compound & functional & remark & reaction energy with each species adsorbed separately [eV] \\
\hline
SiH$_3$OH(a) → SiH$_2$OH(a) + H(a) on the Mo(111) facet & rev-vdW-DF2 & not checked against measurements & -1.52 \\